When the transition state of the gas-phase protolysis Mo(CH2CHCH2)Cp(CO)2 + HN(CH3)2 → Mo(N(CH3)2)Cp(CO)2 + CH3CHCH2 (S = 0 pathway) is calculated with ωB97X-D3(BJ), the Mo-C distance (breaking bond) is 2.48 Å, the Mo-C Mayer bond order (breaking bond) is 0.83, the H-N distance (breaking bond) is 1.41 Å, the H-N Mayer bond order (breaking bond) is 0.25, the Mo-N distance (forming bond) is 2.16 Å and the Mo-N Mayer bond order (forming bond) is 0.59.

We ran ωB97X-V on the transition state of the gas-phase ligand exchange MoCp(CO)2(NO) + Al(CH3)3 → Mo(CH3)(CO)2(NO) + Al(CH3)2Cp (singlet path) and found that its Mo-C distance (breaking bond) is 2.44 Å, its Mo-C Mayer bond order (breaking bond) is 0.43, its Al-C distance (breaking bond) is 2.48 Å, its Al-C Mayer bond order (breaking bond) is 0.31, its Mo-C distance (forming bond) is 2.30 Å and its Mo-C Mayer bond order (forming bond) is 0.78.

We ran ωB97X-D3(BJ) on the gas-phase ligand exchange Mo(C2H5)Cl3 + Zn(C2H5)2 → Mo(C2H5)2Cl2 + Zn(C2H5)Cl and found that its Mo-C distance (new bond in the first product) is 2.07 Å, its Mo-C Mayer bond order (new bond in the first product) is 1.04, its Hirshfeld charge on the Mo in the first product is 0.55 e, its Zn-Cl distance (new bond in the second product) is 2.11 Å, its Zn-Cl Mayer bond order (new bond in the second product) is 1.02 and its Hirshfeld charge on the Zn in the second product is 0.50 e.

When the transition state of the gas-phase ligand exchange MoCp2Cl2 + AlH3 → MoHCpCl2 + AlH2Cp (step 2 of 2 on the triplet surface) is calculated with ωB97X-D3(BJ), the Mo-C distance (bond that the reaction breaks) is 2.77 Å, the Mo-C Mayer bond order (bond that the reaction breaks) is 0.38, the Al-H distance (bond that the reaction breaks) is 1.80 Å, the Al-H Mayer bond order (bond that the reaction breaks) is 0.32, the Mo-H distance (bond that the reaction forms) is 1.74 Å and the Mo-H Mayer bond order (bond that the reaction forms) is 0.59.